DFT results

According to r2SCAN+rVV10, Na2 Se4 Sn1 Zr1 [No. 10] has an electronic density of states at the Fermi level N(E_F) of 0.082 per eV per atom. According to DFT-r2SCAN, LiPtBe4 [F-43m] has an interband imaginary permittivity ε″ at 3 eV of 11 and an interband imaginary permittivity ε″ at 5 eV of 7.3. At the DFT-r2SCAN level, MnFe2Co3Sn6 [P2/m] shows a magnitude of the Mn spin magnetic moment with spin-orbit coupling of 3.22 μB and a magnitude of the Co spin magnetic moment with spin-orbit coupling of 1.40 μB. At the DFT-HSE06 level, Er7 Fe1 I12 [No. 148] (remark: 4f moments left out) shows a maximum absolute site-projected moment within Fe spheres of 1.32 μB and a maximum absolute site-projected moment within Er spheres of 0.11 μB.